crystal	system	method	remark	r(F-Si), average bond length for added F atoms bonded to 1 Si [Å]
HF/Si0.5Ge0.5(100)-p(2×2) (buckled dimers) at 6.5 HF nm⁻², from the clean surface	1.23 nm² cell	r2SCAN+rVV10	a rebuilt layer, which a real surface needn't reach; one random arrangement of the alloy	1.584